Calculated properties

AlN (wurtzite), B content 4.17% of cation sites ((0001) film, in-plane biaxial strain -3%, a single quasi-random Al₄₆B₂N₄₈ configuration) was studied in GGA-PBEsol (remark: not checked against measurements), where its clamped static relative permittivity perpendicular to the c axis equals 7.98 and its low-frequency dielectric constant for E ∥ c, clamped cell equals 9.43.